DFT results

compound	symmetry	functional	volume [Å³/atom]
Sc2InN3	C2/m	LDA	11